compound	space group	system	method	result
Fe₂CoNiB₂	Fmm2	(001) in-plane biaxial strain of +1.5%	PET-OMat-S (machine-learned potential)	energy relative to the unstrained cell 4.883 meV/atom; mean in-plane stress, positive in tension 5.739 GPa
AgCu₂Al	F4̄3m	fixed AgCu₂Sn cell	rev-vdW-DF2	computed band gap 0.0 eV